Simulation summary

With DFT (PBEsol), we obtain for Fe5Mn3 (No. 35) (at 9 GPa) a magnetic moment of 1.53 μB/atom.